Q: What does ωB97M-V//PBE0-D3(BJ) give for the gas-phase reaction SbBr3 → SbBr2 + Br?
A: The bond dissociation enthalpy, ΔH_298 is 255.3 kJ mol⁻¹, the ΔG_r at 298 K and 1 bar is 214 kJ mol⁻¹, the ΔG_r at 500 K and 1 bar is 185 kJ mol⁻¹ and the ΔG_r at 700 K and 1 bar is 156 kJ mol⁻¹.